Computed values

Task: estimate the LAK with a full core hole on r²SCAN geometries result for an O atom (of a hydroxyl; neighbours Ga at 1.91 Å (which has 4 O), In at 2.29 Å (6 O), In at 2.33 Å (6 O); H at 0.991 Å; 0.99 Å from the defect) at interstitial H (charge +1; as a hydroxyl; nearest metals Ga at 2.4 Å, Ga at 2.5 Å, In at 2.5 Å, Ga at 2.6 Å and In at 2.8 Å) in non-crystalline In-Ga oxide of metal composition In:Ga = 1:2 (1 eV line broadening, absolute energy scale set by the measured peak of ZnO) (remark: not checked against measurements; a learned potential made the glass).
Answer: X-ray absorption cross-section σ at O K-edge peak 1 of 3 1.02 Mb, oxygen K-edge photoabsorption cross section at peak 2 of 3 1.13 Mb and maximum cross-section of the 3rd of 3 peaks in the O K-edge absorption spectrum 1.07 Mb

Q: What does LAK with a full core hole on r²SCAN geometries give for an O atom (neighbours Ga at 1.81 Å (which has 4 O), Ga at 1.83 Å (4 O), Ga at 2.23 Å (5 O)) in non-crystalline Ga-Zn oxide of metal composition Ga:Zn = 5:1 (pristine, quenched model 6, 1 eV broadening, energies calibrated against the measured ZnO peak) (remark: not checked against measurements; a learned potential made the glass)?
A: The X-ray absorption cross-section σ at O K-edge peak 1 of 3 is 1.00 Mb, the oxygen K-edge photoabsorption cross section at peak 2 of 3 is 0.90 Mb and the maximum cross-section of the 3rd of 3 peaks in the O K-edge absorption spectrum is 0.58 Mb.

Q: What does LAK with a full core hole on r²SCAN geometries give for an O atom (neighbours Ga at 1.88 Å (which has 4 O), In at 2.10 Å (6 O), Zn at 2.22 Å (5 O), In at 2.36 Å (5 O); 2.82 Å from the defect) at an O vacancy (charge +2; the missing O was bonded to 1 In, 1 Ga and 2 Zn; nearest metals In at 2.3 Å, Zn at 2.4 Å, Zn at 2.5 Å, Ga at 2.8 Å and Zn at 3.4 Å) in reduced-density amorphous InGaZnO$_4$ (ρ = 5.24 g cm⁻³) (1 eV line broadening, absolute energy scale set by the measured peak of ZnO) (remark: not checked against measurements; a learned potential made the glass)?
A: The X-ray absorption cross-section σ at O K-edge peak 1 of 3 is 0.96 Mb, the oxygen K-edge photoabsorption cross section at peak 2 of 3 is 0.72 Mb and the maximum cross-section of the 3rd of 3 peaks in the O K-edge absorption spectrum is 0.41 Mb.

Task: estimate the LAK with a full core hole on r²SCAN geometries result for an O atom (neighbours Zn at 1.86 Å (which has 4 O), Zn at 1.90 Å (4 O), In at 2.09 Å (5 O)) in amorphous In-Ga-Zn oxide (In:Ga:Zn = 2:1:3) (defect-free, quenched sample 3, 1 eV broadening, energy scale calibrated to ZnO's measured peak) (remark: not checked against measurements; a learned potential made the glass).
Answer: X-ray absorption cross-section σ at O K-edge peak 1 of 3 1.09 Mb, oxygen K-edge photoabsorption cross section at peak 2 of 3 0.66 Mb and maximum cross-section of the 3rd of 3 peaks in the O K-edge absorption spectrum 0.48 Mb

Task: estimate the r²SCAN with a full core hole result for an O atom (neighbours Ga at 1.86 Å (which has 4 O), Ga at 2.09 Å (4 O), In at 2.17 Å (6 O), In at 2.33 Å (6 O); 2.36 Å from the defect) at an O vacancy (charge 0; the missing O was bonded to 1 In and 2 Ga; nearest metals In at 1.5 Å, Ga at 1.6 Å, Ga at 2.4 Å, Zn at 2.7 Å and In at 3.4 Å) in amorphous oxide with a metal composition of In:Ga:Zn = 3:1:1 (1 eV line broadening, absolute energy scale set by the measured peak of ZnO) (remark: not checked against measurements; a learned potential made the glass).
Answer: X-ray absorption cross-section σ at O K-edge peak 1 of 2 1.18 Mb and oxygen K-edge photoabsorption cross section at peak 2 of 2 1.09 Mb

Q: What does LAK with a full core hole on r²SCAN geometries give for an O atom (neighbours Ga at 1.83 Å (which has 4 O), Ga at 1.86 Å (4 O), In at 2.14 Å (6 O)) in amorphous oxide with a metal composition of In:Ga:Zn = 1:2:1 (pristine, quenched model 6, 1 eV broadening, energies calibrated against the measured ZnO peak) (remark: not checked against measurements; a learned potential made the glass)?
A: The X-ray absorption cross-section σ at O K-edge peak 1 of 2 is 0.96 Mb and the oxygen K-edge photoabsorption cross section at peak 2 of 2 is 0.84 Mb.

Q: What does r²SCAN with half a core hole give for an O atom (of a hydroxyl; neighbours In at 2.07 Å (which has 6 O), In at 2.17 Å (5 O); H at 0.979 Å; 0.98 Å from the defect) at interstitial H (charge +1; as a hydroxyl; nearest metals In at 2.5 Å, In at 2.5 Å, In at 2.7 Å, Zn at 3.0 Å and In at 3.3 Å) in amorphous oxide with a metal composition of In:Ga:Zn = 2:1:2 (1 eV line broadening, absolute energy scale set by the measured peak of ZnO) (remark: not checked against measurements; a learned potential made the glass)?
A: The X-ray absorption cross-section σ at O K-edge peak 1 of 3 is 0.81 Mb, the oxygen K-edge photoabsorption cross section at peak 2 of 3 is 1.01 Mb and the maximum cross-section of the 3rd of 3 peaks in the O K-edge absorption spectrum is 1.43 Mb.

Task: estimate the LAK with a full core hole on r²SCAN geometries result for an O atom (of a hydroxyl; neighbours Zn at 1.94 Å (which has 4 O), Zn at 1.99 Å (5 O), Zn at 2.07 Å (5 O); H at 0.991 Å; 0.99 Å from the defect) at interstitial H (charge +1; as a hydroxyl; nearest metals Zn at 2.3 Å, Zn at 2.4 Å, Zn at 2.5 Å, Ga at 2.8 Å and Zn at 2.8 Å) in amorphous In-Ga-Zn oxide (In:Ga:Zn = 1:3:6) (1 eV broadening, energy scale calibrated to ZnO's measured peak) (remark: not checked against measurements; a learned potential made the glass).
Answer: X-ray absorption cross-section σ at O K-edge peak 1 of 3 1.37 Mb, oxygen K-edge photoabsorption cross section at peak 2 of 3 1.18 Mb and maximum cross-section of the 3rd of 3 peaks in the O K-edge absorption spectrum 0.65 Mb

Task: estimate the LAK with a full core hole on r²SCAN geometries result for the mean spectrum of 8 random O atoms in amorphous oxide with a metal composition of In:Ga:Zn = 3:2:1 (pristine, quenched model 3, 1 eV broadening, energies calibrated against the measured ZnO peak) (remark: not checked against measurements; a learned potential made the glass).
Answer: X-ray absorption cross-section σ at O K-edge peak 1 of 2 0.91 Mb and oxygen K-edge photoabsorption cross section at peak 2 of 2 0.75 Mb

Task: estimate the LAK with a full core hole on r²SCAN geometries result for an O atom (neighbours In at 2.04 Å (which has 5 O), In at 2.12 Å (5 O), In at 2.27 Å (6 O), Zn at 2.35 Å (5 O); 2.58 Å from the defect) at an O vacancy (charge +2; the missing O was bonded to 3 In and 1 Zn; nearest metals Zn at 2.1 Å, In at 2.4 Å, In at 2.5 Å, In at 2.6 Å and In at 3.1 Å) in non-crystalline In-Zn oxide of metal composition In:Zn = 5:1 (1 eV line broadening, absolute energy scale set by the measured peak of ZnO) (remark: not checked against measurements; a learned potential made the glass).
Answer: X-ray absorption cross-section σ at O K-edge peak 1 of 3 1.07 Mb, oxygen K-edge photoabsorption cross section at peak 2 of 3 0.64 Mb and maximum cross-section of the 3rd of 3 peaks in the O K-edge absorption spectrum 0.60 Mb

Task: estimate the r²SCAN with half a core hole result for an O atom (neighbours In at 2.14 Å (which has 5 O), In at 2.21 Å (5 O), In at 2.27 Å (5 O), In at 2.31 Å (6 O)) in non-crystalline In-Ga oxide of metal composition In:Ga = 3:1 (pristine, quenched model 6, 1 eV broadening, energies calibrated against the measured ZnO peak) (remark: not checked against measurements; a learned potential made the glass).
Answer: X-ray absorption cross-section σ at O K-edge peak 1 of 3 1.26 Mb, oxygen K-edge photoabsorption cross section at peak 2 of 3 0.82 Mb and maximum cross-section of the 3rd of 3 peaks in the O K-edge absorption spectrum 0.56 Mb

Task: estimate the r²SCAN with a full core hole result for an O atom (neighbours Ga at 1.77 Å (which has 4 O), Ga at 1.80 Å (4 O); 2.2 Å from the defect) at an O vacancy (charge +2; the missing O was bonded to 1 In and 2 Ga; nearest metals Ga at 2.0 Å, In at 2.4 Å, Ga at 2.5 Å, Ga at 3.4 Å and Ga at 3.7 Å) in amorphous In-Ga oxide (In:Ga = 1:5) (1 eV broadening, energy scale calibrated to ZnO's measured peak) (remark: not checked against measurements; a learned potential made the glass; the structure isn't a minimum in HSE06; includes a lasting rearrangement of the glass).
Answer: X-ray absorption cross-section σ at O K-edge peak 1 of 4 0.98 Mb, oxygen K-edge photoabsorption cross section at peak 2 of 4 0.78 Mb, maximum cross-section of the 3rd of 4 peaks in the O K-edge absorption spectrum 0.56 Mb and oxygen K-edge X-ray absorption cross section at peak 4 of 4 0.45 Mb

Q: What does r²SCAN with half a core hole give for an O atom (of a hydroxyl; neighbours Zn at 1.92 Å (which has 4 O), Zn at 2.02 Å (4 O), In at 2.34 Å (6 O); H at 1.031 Å; 1.03 Å from the defect) at interstitial H (charge +1; as a hydroxyl; nearest metals Zn at 2.3 Å, Zn at 2.4 Å, Zn at 2.5 Å, In at 2.6 Å and Zn at 2.7 Å) in amorphous In-Zn oxide (In:Zn = 1:2) (1 eV broadening, energy scale calibrated to ZnO's measured peak) (remark: not checked against measurements; a learned potential made the glass; includes a lasting rearrangement of the glass)?
A: The X-ray absorption cross-section σ at O K-edge peak 1 of 2 is 0.91 Mb and the oxygen K-edge photoabsorption cross section at peak 2 of 2 is 1.38 Mb.